Calculated properties

bare α-quartz SiO2(0001), closed by siloxane bridges, reaction SiMe3(NMe2) → SiMe3* + NMe2* (dissociative adsorption), 1.44 nm² cell by ωB97M-V//r²SCAN+rVV10 (remark: not checked against measurements) -> adsorption energy before reaction (negative if bound) -0.57 eV
bare C54-TiSi2(001), I atom (bonded to Hf, and to Ti of the surface; one of 4 alike) of intact adsorbed HfI4, coverage 0.64 per nm² by PBEsol ΔSCF on r²SCAN+rVV10 geometries (remark: its lab check passed, but had no case like this; the thin slab distorts; the surface is metastable, as it has a lower form) -> core-level I 3d5/2 binding energy (from the Fermi level, calibrated to one measured line) 619.79 eV
clean (111)-oriented platinum surface, one impact of a neutral 6.8 eV Xe atom, polar angle of incidence 45°, impact parameters of 1.61 Å and 0.84 Å with respect to two first-layer Pt atoms, surface temperature 0 K, depth counted downward from the top host atom by r²SCAN molecular dynamics (remark: one trajectory, not a mean) -> distance from the projectile to its nearest atom (at 135.5 fs) 2.62 Å, distance from the projectile to its nearest atom (at 186.9 fs) 2.75 Å, distance from the projectile to its nearest atom (at 236.4 fs) 3.36 Å, distance from the projectile to its nearest atom (at 310.3 fs) 4.17 Å, distance from the projectile to its nearest atom (at 359.8 fs) 4.63 Å
freestanding (001)-oriented ZrO$_{2}$ thin film 12 cation layers thick, cut from the ferroelectric orthorhombic Pca2_1 phase, polar c axis, 27 Å² surface cell with 2 H$_{2}$O adsorbed per face and 1 H⁺ moved from the P+ face to the P− face by r²SCAN+rVV10 (remark: not checked against measurements) -> mean bond length of O bound to 2 cations (at the polarization's positive face) 2.03 Å, mean Bader charge of O bound to 2 cations (at the polarization's positive face) -1.30 e, mean bond length of OH bound to 2 cations (at the polarization's positive face) 2.18 Å, mean Bader charge of OH bound to 2 cations (at the polarization's positive face) -0.69 e
a Si dangling bond (backed by three C) near the interface of SiO2 on the polar faces of 4H-SiC (model 2), 0.7 Å into the 4H-SiC from interface 1, the Si face, (0001), of 4H-SiC against SiO2, total charge 0, reaction: Si• + H2 → Si-H + H by r2SCAN (remark: one path at one site in one model; the end is hardly a minimum; only H's modes are counted; the same calculation in HSE06 missed its lab check) -> zero-point correction to the forward barrier (with hydrogen) -0.148 eV, zero-point correction to the forward barrier (with deuterium) -0.104 eV, zero-point correction to the reverse barrier (with hydrogen) -0.039 eV, zero-point correction to the reverse barrier (with deuterium) -0.028 eV, zero-point correction to the reaction energy (with hydrogen) -0.108 eV, zero-point correction to the reaction energy (with deuterium) -0.077 eV
gas-phase reaction AlCl2(SH) → AlCl2 + SH by CCSD(T)//PBE0-D3(BJ) (remark: not checked against measurements) -> bond dissociation enthalpy at 298 K 388.7 kJ/mol
Ti(NMe2)4 adsorbed on β-Si3N4(0001) with 6.0 F and 6.0 NH per nm², coverage 0.67 per nm², intact by r²SCAN+rVV10 -> deformation energy of the surface 0.01 eV, deformation energy of the adsorbate 0.03 eV, interaction energy of the deformed adsorbate and surface -0.74 eV, nonlocal dispersion term of the adsorption energy -0.54 eV
wurtzite-type GaN with magnesium substituted on 16.7% and zirconium on 16.7% of the cation sites, fully relaxed, single Ga$_{32}$Mg$_{8}$Zr$_{8}$N$_{48}$ SQS, single domain by r²SCAN+rVV10 (remark: not checked against measurements) -> elastic constant C11 282 GPa, elastic constant C12 133 GPa, elastic constant C13 112 GPa, elastic constant C33 245 GPa, elastic constant C44 77 GPa